Calculated properties

## gas-phase dissociation CoFCl(tmeda)⁺ → CoCl(tmeda)⁺ + F, tmeda: tetramethylethylenediamine
ωB97M-V//ωB97X-D3(BJ) results
remark: not checked against measurements
fragmentation energy at 0 K: 2.94 eV

## gas-phase dissociation BMe2(dmp)⁺ → BMe2 + dmp⁺ (rearranged), dmp: 3-dimethylaminopropyl
ωB97M-V//ωB97X-D3(BJ) results
remark: not checked against measurements
fragmentation energy at 0 K: 2.10 eV

## gas-phase dissociation Co(CO)(NO)(NCMe)⁻ (rearranged) → Co(CO)(NCMe) + NO⁻, NCMe: acetonitrile
ωB97M-V//ωB97X-D3(BJ) results
remark: not checked against measurements; the double hybrid and the other functionals disagree; the ion may have a lower form; spin-contaminated
fragmentation energy at 0 K: 2.33 eV